1. aluminium nitride (AlN), Ti–Hf complex (Ti_Al–Hf_Al), charge -1, spin 3/2, about C1 symmetry, nucleus: N with 4 Al at 1.87 to 1.92 Å, 3.53 Å from the atom with the most spin: HSE06 (remark: the ground state is unsure) PAW-sphere p spin population of the atom 0.014 electrons